DFT results

At the r²SCAN+rVV10 level, Te₅Br₂ (space group C2/c, No. 15) shows an EFG V_zz (Br) of -20.9 ×10²¹ V/m², a Br-site field-gradient asymmetry parameter of 0.66, an unsigned quadrupole coupling constant (QCC) of Br of 156 MHz and a highest Br NQR frequency of 83.5 MHz.
At the r²SCAN level, Ba₂Mg₁₆Ga (space group R3m, No. 160) shows an EFG V_zz (Ga) of -3.41 ×10²¹ V/m², a Ga-site field-gradient asymmetry parameter of 0.00, an unsigned quadrupole coupling constant (QCC) of Ga of 14.1 MHz and a highest Ga NQR frequency of 7.06 MHz.
At the r²SCAN level, NbCo₁₀B₃ (space group Fm3̄m, No. 225) shows an EFG V_zz (Nb) of 0.00 ×10²¹ V/m², an EFG V_zz (B) of 0.17 ×10²¹ V/m², a B-site field-gradient asymmetry parameter of 0.00, an unsigned quadrupole coupling constant (QCC) of B of 0.171 MHz and a highest B NQR frequency of 0.085 MHz.
At the r²SCAN+U level, Cs2CoF4 (space group I4/mmm) shows an EFG V_zz (Cs) of 1.98 ×10²¹ V/m², a Cs-site field-gradient asymmetry parameter of 0.05, an unsigned quadrupole coupling constant (QCC) of Cs of 0.164 MHz, a highest Cs NQR frequency of 0.035 MHz, an EFG V_zz (Co) of 8.92 ×10²¹ V/m² and a Co-site field-gradient asymmetry parameter of 0.39.
According to r²SCAN+rVV10, lecontite (NH₄NaSO₄·2H₂O) has an EFG V_zz (Na) of 0.65 ×10²¹ V/m², a Na-site field-gradient asymmetry parameter of 0.81, an unsigned quadrupole coupling constant (QCC) of Na of 1.64 MHz, a highest Na NQR frequency of 0.903 MHz, an EFG V_zz (N) of 0.132 ×10²¹ V/m² and a N-site field-gradient asymmetry parameter of 0.80.
According to r²SCAN, Yb2ScSbO6 (space group P21/c) has an EFG V_zz (Sc) of 0.74 ×10²¹ V/m², a Sc-site field-gradient asymmetry parameter of 0.58, an unsigned quadrupole coupling constant (QCC) of Sc of 3.92 MHz, a highest Sc NQR frequency of 0.811 MHz, an EFG V_zz (Sb) of -1.80 ×10²¹ V/m² and a Sb-site field-gradient asymmetry parameter of 0.73.
At the r²SCAN+rVV10 level, GeNbS₃ (space group Pnma, No. 62) shows an EFG V_zz (Ge) of -6.35 ×10²¹ V/m², a Ge-site field-gradient asymmetry parameter of 0.46, an unsigned quadrupole coupling constant (QCC) of Ge of 30.1 MHz, a highest Ge NQR frequency of 4.93 MHz, an EFG V_zz (Nb) of -4.94 ×10²¹ V/m² and a Nb-site field-gradient asymmetry parameter of 0.88.
According to r²SCAN, Mg4TiNb3N8 (space group R-3m) has an EFG V_zz (Ti) of -1.68 ×10²¹ V/m², a Ti-site field-gradient asymmetry parameter of 0.00, an unsigned quadrupole coupling constant (QCC) of Ti of 10.0 MHz, a highest Ti NQR frequency of 2.15 MHz, an EFG V_zz (Nb) of -3.01 ×10²¹ V/m² and a Nb-site field-gradient asymmetry parameter of 0.41.
At the r²SCAN level, Ba₂Au₅Ga₃ (space group Ibam, No. 72) shows an EFG V_zz (Ba) of -2.20 ×10²¹ V/m², a Ba-site field-gradient asymmetry parameter of 0.10, an unsigned quadrupole coupling constant (QCC) of Ba of 12.6 MHz and a highest Ba NQR frequency of 6.29 MHz.
According to r²SCAN, Sc2Zn6Sn3 (space group P-62m) has an EFG V_zz (Sc) of -1.66 ×10²¹ V/m², a Sc-site field-gradient asymmetry parameter of 0.00, an unsigned quadrupole coupling constant (QCC) of Sc of 8.81 MHz, a highest Sc NQR frequency of 1.89 MHz, an EFG V_zz (Sn) of 6.74 ×10²¹ V/m² and a Sn-site field-gradient asymmetry parameter of 0.35.
According to r²SCAN+rVV10, Ra₃MnN₃ (space group P6₃/m, No. 176) has an EFG V_zz (N) of 2.74 ×10²¹ V/m², a N-site field-gradient asymmetry parameter of 0.35, an unsigned quadrupole coupling constant (QCC) of N of 1.36 MHz and a highest N NQR frequency of 1.14 MHz.
According to r²SCAN, TaCr4Al (space group F-43m) has an EFG V_zz (Ta) of 0.00 ×10²¹ V/m², an EFG V_zz (Cr) of -3.09 ×10²¹ V/m², a Cr-site field-gradient asymmetry parameter of 0.00, an unsigned quadrupole coupling constant (QCC) of Cr of 11.2 MHz, a highest Cr NQR frequency of 5.61 MHz and an EFG V_zz (Al) of 0.00 ×10²¹ V/m².